clean InP(110) slab, Cl atom (bonded to In of the surface) of reacted Si2Cl6 (split into Cl5Si2 (on P) and Cl (on In)), coverage 0.68 × 10¹⁴ cm⁻² | r2SCAN+rVV10 (remark: other products may be lower) | adsorbate–substrate bond distance d(Cl–In): 2.39 angstrom | vertical position with respect to the top non-H surface atom prior to adsorption: 1.7 angstrom